| Formula | Symmetry | Theory | Atomic volume [Å^3/atom] |
|---|---|---|---|
| RhVO4 (rhodium vanadate) | No. 13 | r²SCAN | 10.2 |